formula	case	method	remark	result
underdense amorphous InGaZnO<sub>4</sub> of density 4.75 g/cm³	O atom (bonded to 1 In, 1 Ga and 1 Zn; 3.60 Å from the defect) at an O vacancy holding one H (charge +1; as H on metal; the missing O was bonded to 2 In and 1 Zn; nearest metals In at 2.1 Å, Zn at 2.5 Å, In at 2.6 Å, Zn at 2.9 Å and Zn at 3.7 Å)	HSE06 on r2SCAN geometries	such values missed their lab check; a learned potential made the glass	quadrupole coupling C_Q of ¹⁷O 6.05 MHz
α-quartz silicon dioxide	complex of carbon replacing oxygen and the copper interstitial (C<sub>O</sub>–Cu<sub>i</sub>), charge +1, spin 1, about C1 symmetry, nucleus: C with 2 Si at 1.79 Å and 1 Cu at 1.90 Å, part of the defect and with the most spin	r2SCAN on HSE06 geometries	the ground state is unsure	net spin on the atom (in its Voronoi cell) 1.119 electrons
amorphous HfO2 with 6.7 OH per nm²	C atom (bonded to 3 H and C) of intact adsorbed BuNH2, coverage 0.84 per nm²	r2SCAN+rVV10	one small patch, and a learned potential made the glass	bond length C-H 1.09 Å; bond length C-C 1.52 Å; height above the adsorbate-free surface's top heavy atom 0.9 Å